rock salt NaCl, (110) slab, t_film = 4.0 Å
functional: PBE
valence band maximum below the vacuum level: 6.6 eV
experiment: NaCl (Fm-3m): ionisation energy = 9 eV

elemental rhodium (Rh), thin (0001)-oriented layer, approx. thickness 11 Å, Co instead of the outermost Rh
functional: PBE
density of states within about 0.2 eV of the Fermi energy: 1.641 states/eV per atom
spin polarization near EF: -9.93 %
largest single-site spin moment (m_max): 1.942 Bohr magnetons

ordered PbS0.8Te0.2 [R-3m, #166]
functional: HSE03
calculated Eg^dir: 0.852 eV

Bi2SbAsSeTe5 [Pm], sheet, 2 layers
functional: r²SCAN+rVV10
remark: doubtful
valence band maximum below the vacuum level: 5.0 eV

ordered Hf0.5Zr0.5O2 [I4_1/a, #88], (110) slab, t_film = 5.4 Å
functional: LDA
remark: doubtful: it includes the strain energy of another functional's geometry
E_surf: 2.1 J/m^2

GaAlO3 [R32]
functional: PBEsol
formation energy: -2.5 eV atom⁻¹

Ti3TaSi8 [C222], Hf substituting for Ti (site 2 of 2), 1 in 6
functional: PBE
energy of substitution: 0.3 eV

CoBi3 [Pnma]
functional: r2SCAN
density of states within about 0.4 eV of the Fermi energy: 0.579 states/eV per atom

ZrTiSe3S [Amm2]
functional: MACE-MPA-0 (machine-learned potential)
formation energy: -1.1 eV atom⁻¹

MoCoSi [F-43m, #216], (110) slab, t_film = 9.7 Å
functional: optB86b-vdW
total magnetic moment per atom: 0.0 Bohr magnetons per atom

NaInS2 [R-3m, #166], selenium dopant on a sulfur site (Se_{S}), site fraction 1/14
functional: PBEsol
energy of substitution: 0.3 eV

PdNiGeSi [P2_1/m, #11]
functional: PBE
remark: doubtful: it includes the strain energy of another functional's geometry
formation energy: -0.4 eV atom⁻¹